| compound | functional | result |
|---|---|---|
| exchange reaction ZrH3Cl(g) + BH3(g) → ZrH4(g) + BH2Cl(g) | ωB97X-D3(BJ) | r(Zr–Cl) of the reacting bond in the first reactant 2.31 Å; Zr-Cl Mayer BO (reacting bond, reactant 1) 1.12; Zr partial charge in the first reactant (Hirshfeld scheme) 0.70 e; R_B–H (reacting bond in reactant 2) 1.20 Å; Mayer bond order in reactant 2 of the B–H bond involved in the reaction 0.98; q_Hirshfeld(B) in reactant 2 0.18 e |
| homogeneous gas-phase ligand exchange Zr(N(CH3)2)4 + SiH2Cl2 → Zr(N(CH3)2)3Cl + SiH2ClN(CH3)2 | ωB97X-D3(BJ) | length of the newly formed Zr–Cl bond in the first product 2.42 Å; Zr–Cl Mayer bond order in the first product (new bond) 0.97; net atomic charge of Zr in the first product by Hirshfeld partitioning 0.62 e; r_Si–N (new bond in product 2) 1.70 Å; Si-N Mayer BO (bond formed, product 2) 1.21; partial atomic charge of silicon in the second product (Hirshfeld method) 0.36 e |